[r²SCAN with semicore states] non-crystalline Ga-Zn oxide of metal composition Ga:Zn = 2:1, Ga atom (bonded to 4 O at 1.82 to 1.91 Å), quenched sample no. 2, free of defects (remark: such values missed their lab check; a learned potential made the glass): ⁷¹Ga QCC (C_Q) = 24.6 MHz
[RPBE//rev-vdW-DF2] dissociation of adsorbed CNH to adsorbed CN and H on Sc/Si-terminated ScSi(010) (unit cell with c < a < b): reaction barrier measured from the adsorbed reactant = 0.93 eV
[transition-state theory on rev-vdW-DF2//r²SCAN+rVV10] amorphous Al2O3 with 7.2×10¹⁴ OH/cm², reaction AlMe3 → AlMe2* + Me* (AlMe3 = trimethylaluminium) at a full inhibitor layer of (dimethylamino)trimethylsilane (bound by SiMe3(NMe2) + H* → SiC3H9* + C2H7N; 2.7 per nm²), at a gas pressure of 10 Pa, in a 1.11 nm² simulation cell (remark: not checked against measurements; a higher saddle may lie on the way; no saddle was found; one patch of a glass that a learned potential made; the product can fall back, so it assumes a further step that takes 1 s; the products lie above the transition state; the slab has a lower form; with estimated vibrations): log₁₀ of the net reaction rate per surface site (s⁻¹) at 150 °C, side reactions ignored = -19.8, log₁₀ of the net reaction rate per surface site (s⁻¹) at 250 °C, side reactions ignored = -19.0, log₁₀ of the net reaction rate per surface site (s⁻¹) at 350 °C, side reactions ignored = -18.5
[r²SCAN] a-InGaZnO (In:Ga:Zn = 5:1:6), O atom (bonded to 1 In and 3 Zn; 3.57 Å from the defect) at an O vacancy (charge 0; the missing O was bonded to 2 In and 2 Zn; nearest metals In at 1.4 Å, Zn at 2.2 Å, Zn at 2.6 Å, Zn at 2.6 Å and In at 2.7 Å) (remark: such values missed their lab check; a learned potential made the glass): NQCC C_Q for ¹⁷O = -2.51 MHz, quadrupolar asymmetry = 0.65
[r²SCAN] amorphous InGaZnO4 of low density (5.53 g/cm³), Zn atom (bonded to 4 O; 3.64 Å from the defect) at an O vacancy (charge 0; the missing O was bonded to 3 In; nearest metals In at 1.8 Å, In at 2.3 Å, In at 2.3 Å, Ga at 3.6 Å and Zn at 3.6 Å) (remark: not checked against measurements; a learned potential made the glass; with the core hole its sign may differ): initial-state Zn 1s binding energy relative to the average for zinc in the defect-free film = 0.24 eV, Zn 1s BE shift (initial state only, same atom, defective minus pristine) = 0.01 eV
[rev-vdW-DF2] the reaction Co(iPr-dad)2* → Co(iPr-dad)* + iPr-dad* on Al/Co-terminated CoAl(110), iPr-dad: 1,4-diisopropyl-1,4-diazabutadiene (remark: this method puts whole depositions too far uphill): ΔE of reaction with adsorbates at infinite separation = -2.40 eV
[HISS] a-In2O3 containing one V_O, realization no. 6 of the 180-atom cell, electron chemical potential at the CBM, atomic reference ½O2 (remark: a learned potential made the glass; not checked against measurements; corrected for the glass's own relaxation): min. E_f over sites (charge state +2) = 2.26 eV
[harmonic transition-state theory on RPBE//rev-vdW-DF2] reaction CuO(hfac)* → Cu(hfac)* + O* on Cu(111), hfac: hexafluoroacetylacetonate: log₁₀ of the forward rate constant kf (s⁻¹) at 200 °C = 10.3, log₁₀ of the forward rate constant kf (s⁻¹) at 300 °C = 10.7, log₁₀ of the forward rate constant kf (s⁻¹) at 400 °C = 10.9, base-10 logarithm of the per-site reverse rate constant in s⁻¹ at 300 °C and unit coverages = 10.0